Computed values

formula & space group & system & method & remark & result \\
\hline
In1 La3 O6 & #36 & cadmium substituting for indium, 1 in 4 & hybrid DFT (HSE06) & - & calculated max. energy gap near E$_F$ 2.230 eV; calculated gap between the highest occupied and lowest unoccupied levels 2.007 eV; net μ$_{spin}$ per cell 1 μ_B; largest atomic spin magnetic moment 0.628 μ_B \\
Cd2 Hg1 Te3 & #9 & aluminum substituting for mercury, 1 in 6 & DFT (r2SCAN) & doubtful & substitution energy 0.0 eV \\